DFT results

| compound | space group | case | theory | result |
|---|---|---|---|---|
| BaAl2O4 | P6322, No. 182 | -1.2% [0001] uniaxial strain | r2SCAN | E_strain 1.502 meV atom⁻¹; uniaxial stress (tension positive) -2.472 GPa |
| Pb3Be3S2Se4 | Cm, No. 8 | -0.75% [010] uniaxial strain | PET-OMAD-S (machine-learned potential) | average volume per atom 24 Å³ per atom |
| Rb3SiH7 | P4/mbm, No. 127 | - | r2SCAN | formation energy from the elements -0.2 eV/atom |
| Ba2TiTaO6 | Fm-3m, No. 225 | at p = 4.5 GPa | r2SCAN | calculated bandgap 0.0 eV |